Calculated properties

* copper [Fm-3m, no. 225], cleavage fracture on a (111) plane decorated with Au_Cu substitutional defects, gold sheet concentration 4.52/nm², equivalent to 1 in every 4 primitive planar cells, neutral supercell, split at an interlayer distance of 2.06 Å: DFT-r2SCAN tensile stress across the cleavage plane when rigidly opened by 0.25 Å 16.8 GPa, tensile stress across the cleavage plane when rigidly opened by 0.45 Å 19.5 GPa, tensile stress across the cleavage plane when rigidly opened by 0.65 Å 18.5 GPa, tensile stress across the cleavage plane when rigidly opened by 0.9 Å 15.5 GPa, tensile stress across the cleavage plane when rigidly opened by 1.4 Å 9.10 GPa, tensile stress across the cleavage plane when rigidly opened by 2.2 Å 3.49 GPa